First-principles data

Calculations on Ni single atom + 2 V_S2 (adjacent columns) in free-standing 1H-WS2 monolayer with HSE06+rVV10 on r2SCAN+rVV10 geometries (remark: the same calculation in r2SCAN+rVV10 missed its lab check) yield an E_ads at the most favorable site, referenced to the isolated atom, positive for binding of 3.45 eV, an E_TS − E_free atom for penetration through the sheet of -1.23 eV, an energy change from an adatom on the pristine sheet to the most stable site of -1.36 eV and a saddle-point energy for permeation through the sheet, relative to an adatom on the pristine sheet of 0.86 eV.
With r²SCAN, we obtain for a pair of substitutional Al and Cl atoms on the Cu sublattice of cubic copper [Fm-3m, #225] (108-site supercell, 2.94 Å apart, on lattice sites 2.53 Å apart, sharing no host neighbours) (remark: this method missed its lab check on indium's pairs in Cu and Ag) a pair binding energy (positive when binding is favorable) of -0.127 eV.
Calculations on single Au atom on S-deficient freestanding monolayer 1T-ZrS2, with a closest pair of S atoms removed from the top and bottom surfaces with rev-vdW-DF2 on r2SCAN+rVV10 geometries (remark: the same calculation in r2SCAN+rVV10 missed its lab check; the empty opening is metastable) yield an E_ads at the most favorable site, referenced to the isolated atom, positive for binding of 4.14 eV, an E_TS − E_free atom for penetration through the sheet of -2.90 eV, an energy change from an adatom on the pristine sheet to the most stable site of -2.60 eV and a saddle-point energy for permeation through the sheet, relative to an adatom on the pristine sheet of -1.36 eV.
Calculations on single In atom on freestanding pristine monolayer 1T-HfS2 with HSE06+rVV10 on r2SCAN+rVV10 geometries (remark: the same calculation in r2SCAN+rVV10 missed its lab check) yield an E_ads at the most favorable site, referenced to the isolated atom, positive for binding of 2.21 eV.
Calculations on one Na atom on free-standing monolayer graphene with a single C vacancy at 2% biaxial stretching with RPBE on r2SCAN+rVV10 geometries (remark: the same calculation in r2SCAN+rVV10 missed its lab check) yield an E_ads at the most favorable site, referenced to the isolated atom, positive for binding of 1.71 eV.
With RPBE on r2SCAN+rVV10 geometries, we obtain for an isolated Sb atom on suspended single-layer h-BN containing a hexavacancy (one hexagonal ring removed) (remark: the same calculation in r2SCAN+rVV10 missed its lab check) an E_ads at the most favorable site, referenced to the isolated atom, positive for binding of 4.28 eV and an energy change from an adatom on the pristine sheet to the most stable site of -4.40 eV.
With HSE06+rVV10 on r2SCAN+rVV10 geometries, we obtain for one W atom on a free-standing octahedral (1T) PtSe2 monolayer missing one Se atom from its upper face (remark: the same calculation in r2SCAN+rVV10 missed its lab check; a lower state that displaces an atom of the sheet isn't counted) an E_ads at the most favorable site, referenced to the isolated atom, positive for binding of 5.69 eV.
Calculations on lone Au atom on substrate-free pristine single-layer graphene with rev-vdW-DF2 on r2SCAN+rVV10 geometries (remark: the same calculation in r2SCAN+rVV10 missed its lab check) yield an E_ads at the most favorable site, referenced to the isolated atom, positive for binding of 0.37 eV and an E_TS − E_free atom for penetration through the sheet of 9.69 eV.